First-principles data

## Al5GaAs2Sb4 in #156, Vac_Ga[0] center, supercell size: 48 atoms
HLE16 results
remark: doubtful: the moment doesn't fit the electron count, so bands are partly filled on this k-mesh
total spin magnetic moment of the cell: 1.224 μB
maximum site-projected spin moment: 0.303 μB

## Ag4CdGe2S7 in Cc, Cl substituting for S (site 6 of 7), 1 in 14
r²SCAN+rVV10 results
total spin magnetic moment of the cell: 1 μB
maximum site-projected spin moment: 0.207 μB

## Ca2Sb2O7 in #74, P_O center (2-fold site), 1 out of 28
SCAN+rVV10 results
total spin magnetic moment of the cell: 1 μB
maximum site-projected spin moment: 0.353 μB

## ZnO, Cr_Zn center, 1 out of 24
PBEsol+U results
total spin magnetic moment of the cell: 3.926 μB
maximum site-projected spin moment: 3.518 μB

## TiPdGe in F-43m, neutral Ti vacancy, 48-atom cell
r²SCAN results
total spin magnetic moment of the cell: 2 μB
maximum site-projected spin moment: 0.107 μB

## TaGa2SbO8 in #65, Vac_Ga[0] center, supercell size: 24 atoms
PBEsol+SOC results
total spin magnetic moment of the cell: 2.999 μB
maximum site-projected spin moment: 0.606 μB
largest absolute orbital contribution to an atom's magnetic moment: 0.009 μB

## Al3Ga4P2As5 in #160, Fe_Ga center (site 3 of 4), 1 out of 12
r²SCAN+rVV10 results
total spin magnetic moment of the cell: 5 μB
maximum site-projected spin moment: 3.592 μB

## PtFe4Hf in #216, Vac_Pt[0] center, supercell size: 24 atoms
MS-B86bl results
remark: doubtful
total spin magnetic moment of the cell: 37.18 μB

## AlCrTi4N2 in #187, Cr_Al[0] center, supercell size: 32 atoms
r²SCAN results
remark: doubtful
total spin magnetic moment of the cell: 13.45 μB

## Zn2SiO4 phase II, Au_Si center, 1 out of 4
vdW-DF-cx results
total spin magnetic moment of the cell: 1 μB
maximum site-projected spin moment: 0.269 μB

## bixbyite In2O3 in #206, Re_In center (site 1 of 2), 1 out of 16
r²SCAN results
remark: doubtful: the moment doesn't fit the electron count, so bands are partly filled on this k-mesh
total spin magnetic moment of the cell: 2.963 μB
maximum site-projected spin moment: 2.497 μB

## InN, Re_In center, 1 out of 24
r²SCAN results
remark: doubtful: the moment doesn't fit the electron count, so bands are partly filled on this k-mesh
total spin magnetic moment of the cell: 2.249 μB
maximum site-projected spin moment: 0.897 μB